{"compound": "the gas-phase ligand exchange IrHF5 + AlH3 → IrH2F4 + AlH2F", "method": "ωB97X-D3(BJ)", "length of the new aluminum–fluorine bond in the second reaction product [Å]": 1.66, "Al–F Mayer bond order in the second product (new bond)": 1.08, "Al Hirshfeld charge (product 2) [e]": 0.61}
{"compound": "SiH3/RhSi(011) (MnP-type, b < a < c setting, Si-terminated) with 10.1 F/nm² preadsorbed", "system": "1.58 nm² surface supercell", "method": "rev-vdW-DF2", "remark": "this method missed its lab check on clean surfaces; the surface itself rearranges; the layer rearranges into a lower form than its reference; the layer has a lower arrangement that the search missed; may include a further rebuilding of the surface", "formation energy w.r.t. SiH4(g) + H2(g) [eV]": -1.34}
{"compound": "amorphous LaAlO3", "system": "one Kr atom, at one cell's lowest site, centred 1.92 Å from the nearest atom of the undisturbed glass, closest contact Kr to O 2.87 Å", "method": "PBE0-D3(BJ) on r2SCAN+rVV10 geometries", "remark": "not checked against measurements; a learned potential made the glass; bonds of the glass change", "incorporation energy E_inc (free-gas reference, negative means bound) [eV]": 0.95}
{"compound": "β-Si3N4(0001) with 6.0 NH2 and 6.0 NH per nm²", "system": "band of the rock of CH3 bonded to C (the 2nd highest in wavenumber of 4 such; 4 modes per cell) at the reacting site after the step N-H* + Mo(NtBu)2(NMe2)2 → N-Mo(NtBu)2(NMe2)* + HNMe2, 1.5 nm² cell", "method": "rev-vdW-DF2", "remark": "not checked against measurements; the product may have lower forms", "IR intensity per cell with the field normal to the surface [km/mol]": 0.8}
{"compound": "aqueous conversion of [NbO(C3H2O4)(C3H3O4)(H2O)2] (distorted pentagonal bipyramidal, singlet, ligand bound by 4 carboxyl O, protonated at carboxyl O) to [NbO(C3H2O4)(C3H3O4)(H2O)] (octahedral, singlet, ligand bound by 4 carboxyl O, protonated at carboxyl O)", "system": "balanced by liquid water; ligand, in any protonation state: malonate", "method": "LC-ωPBE-D3(BJ)/SMD//B3LYP-D4 with no outer waters", "remark": "not checked against measurements", "standard Gibbs energy change (ΔG°, 25 °C) [kJ/mol]": 0.4}
{"compound": "pre-reactive complex for the protonolysis reaction In(OH)Cl2 + H2O → In(OH)2Cl + HCl in the gas phase", "system": "calculated as a singlet", "method": "PW6B95-D3(BJ)//ωB97X-D3(BJ)", "remark": "not checked against measurements", "relative enthalpy at 298 K (vs. separated reactants) [kJ/mol]": -70.7}
{"compound": "interstitial O in loosely packed, low-density amorphous InGaZnO4 (5.53 g/cm³)", "system": "site average", "method": "HISS + transition-state theory with r2SCAN prefactors", "remark": "a learned potential made the glass; not checked against measurements; it may sooner change its charge at most sites; a lower hop is often missed", "log10 of the lowest-barrier rate, s⁻¹, for relocating the O-O bond onto another O pair, charge state 0, T = 100 °C": -12.2, "log10 of the lowest-barrier rate, s⁻¹, for relocating the O-O bond onto another O pair, charge state 0, T = 250 °C": -4.9, "log10 of the lowest-barrier rate, s⁻¹, for relocating the O-O bond onto another O pair, charge state 0, T = 400 °C": -0.9}
{"compound": "Zn-Mo co-doped wurtzite GaN with 25% Zn and 8.33% Mo on the cation sites", "system": "cell relaxed to zero stress, single Ga32Zn12Mo4N48 SQS, all units switched together via the layered hexagonal phase", "method": "HSE06 on r2SCAN+rVV10 geometries", "remark": "an electronic state is unsure; a structure has almost no gap, so the k-mesh may be too coarse; a structure wasn't relaxed in its final electronic state", "theoretical band gap (at the transition state) [eV]": 0.79}
{"compound": "tantalum disilicide", "space_group": "P6222", "system": "unsupported (10-11) film with a thickness of 1.13 nm, made, [1-210] transport at 300 K, 29-atomic-layer slab with two Si-terminated surfaces, each cleaved 0.67 Å above the underlying Si layer, from projections onto atom-centered spheres", "method": "r²SCAN", "fraction of the ballistic conductance carried by layer 25 from the top (Ta) [%]": 9.2, "fraction of the ballistic conductance carried by layer 26 from the top (Si) [%]": 1.8, "fraction of the ballistic conductance carried by layer 27 from the top (Si) [%]": 2.5, "fraction of the ballistic conductance carried by layer 28 from the top (Si) [%]": 4.2, "fraction of the ballistic conductance carried by layer 29 from the top (Si) [%]": 1.6}
{"compound": "H_i defect in amorphous In-Ga-Mg oxide, cation ratio In:Ga:Mg = 1:1:1", "system": "sample #3 (154 atoms), Fermi level at the CBM, relative to ½H2", "method": "HSE06 (relaxed in HSE06)", "remark": "a learned potential made the glass; not checked against measurements; includes a lasting rearrangement of the glass", "most-stable-site formation energy (charge -1, OH plus two adjacent trapped electrons) [eV]": -0.19}
{"compound": "transition state of the gas-phase ligand exchange SiH2I2 + SiH2I2 → SiHI3 + SiH3I", "system": "singlet PES", "method": "ωB97X-D3(BJ)", "distance between the Si and H atoms of the bond being made [Å]": 1.63, "Mayer bond order of the developing silicon–hydrogen bond": 0.42}
{"compound": "α-AlF3 (11-20)", "system": "reaction Al* + 3 F* + C2H6(g) → Al vacancy + AlF2(C2H5)(g) + HF(g) at a top Al atom (originally bonded to 5 F), surface unit cell of 1.39 nm²", "method": "ωB97M-V//r2SCAN+rVV10", "remark": "r2SCAN+rVV10 missed its lab check on which materials etch", "energy of the overall reaction per atom removed [eV]": 5.85}
{"compound": "cubic diamond (carbon)", "system": "(Sn_C–C_i) defect complex, global-minimum configuration found for each charge state", "method": "DD-r2SCAN", "remark": "depends on the cell's size", "min eig(Pij), elastic dipole tensor, q = +1, EF − E_VBM = 0 (positive for expansion) [eV]": 55.4, "intermediate principal value of the elastic dipole tensor (positive = expansive) for charge state +1, Fermi level at the VBM [eV]": 66.4, "largest principal value of the elastic dipole tensor in charge state +1 with the Fermi level at the VBM (positive for lattice expansion) [eV]": 110.5}
{"compound": "silicon", "system": "(S_Si–Ni_i) defect complex, global-minimum configuration found for each charge state", "method": "DD-r2SCAN", "ΔV_rel (q = +1, EF = EV) [Å3]": 6.0, "charge-state +1 relaxation volume, Fermi level pinned to the conduction band edge [Å3]": 3.3, "lowest (most negative or least positive) strain derivative of the formation energy among defect orientations, (001) biaxial tension, charge state +1, Fermi level at the valence band maximum [meV/%]": -79, "biaxial strain coefficient of the defect formation energy ((001) plane, tensile positive), highest value over all orientations, charge state +1, Fermi energy at the valence-band edge [meV/%]": -2, "rate of change of the formation energy with uniaxial-stress tensile strain along [110], q = +1, Fermi energy at the valence band edge, lowest value over orientations [meV/%]": -82, "maximum strain derivative of the defect formation energy over orientations, uniaxial tension along [110], charge state +1, Fermi level at the VBM [meV/%]": 10}
{"compound": "amorphous indium gallium oxide with an atomic In:Ga ratio of 1:1", "system": "O atom (bonded to 2 In and 1 Ga; 2.90 Å from the defect) at an O vacancy holding one H (charge -1; as H on metal; the missing O was bonded to 3 In and 1 Ga; nearest metals Ga at 1.7 Å, In at 2.0 Å, In at 2.4 Å, In at 2.7 Å and In at 2.9 Å)", "method": "HSE06 on r2SCAN geometries", "remark": "such values missed their lab check; a learned potential made the glass; the structure isn't a minimum in HSE06; it may ionize in a larger cell; metals trap two of the electrons, and in HSE06 such forms are almost never as stable as charge +1", "electric quadrupole coupling constant C_Q of the O-17 nucleus [MHz]": 5.17}
{"compound": "isolated Ag adatom at the B-type step (triangular microfacet) on Al(111)", "method": "transition-state theory on PBEsol with r2SCAN+rVV10's prefactor", "remark": "the same calculation in r2SCAN+rVV10 missed its lab check on barriers", "rate constant k(25 °C) per path for descent of the step by hopping [s⁻¹]": 1.2e+08, "rate constant k(100 °C) per path for descent of the step by hopping [s⁻¹]": 8.2e+08, "rate constant k(250 °C) per path for descent of the step by hopping [s⁻¹]": 7.2e+09, "rate constant k(400 °C) per path for descent of the step by hopping [s⁻¹]": 2.4e+10}